Simulation summary

With HSE06 (partly with r2SCAN force constants) + T-matrix and Boltzmann transport, we obtain for Si_{i} in alpha-Al2O3 (+2 charge state, excluding phonon scattering by free carriers, isotropic average) (remark: the same calculation in r2SCAN missed its lab check on dopants that give free carriers; the defect's scattering is probably a little low) a defect concentration giving ΔκL/κL,0 = −10% at 300 K of 1.6e+19 cm⁻³ and a defect concentration giving ΔκL/κL,0 = −50% at 300 K of 2.4e+20 cm⁻³.
With r2SCAN ΔSCF on r2SCAN+rVV10 geometries, we obtain for a C atom (in CH4GaO; bonded to 3 H and Ga) of the adsorbed product of the step O-GaMe2* + H2O → O-GaMe(OH)* + CH4 (earlier: GaMe3 binds at O-H and loses Me as CH4) on hydroxylated rutile SnO2(110), with 4.7 terminal OH and 4.7 bridging OH per nm² (coverage 0.78 per nm²) (remark: not checked against measurements; the product may have lower forms) a C 1s core-level shift (CLS) referenced to C with 3 H and one Ga as bonded neighbors in the free TMGa molecule of -0.23 eV, an initial-state contribution to the C 1s core-level shift relative to C bonded to 3 H and Ga in gaseous GaMe3 of 0.71 eV and a final-state part of the C 1s binding-energy shift vs. C bonded to 3 H and Ga in gas-phase TMGa of -0.94 eV.